First-principles data

Task: estimate the r2SCAN meta-GGA result for TiCo3Ir2Al2 (P-4m2).
Answer: calculated energy gap including spin-orbit interaction 0.00 eV

Q: What does r2SCAN+U give for Ba₂Cr₃O₇Y (Pmmm)?
A: The heat of formation is -2.73 eV/atom.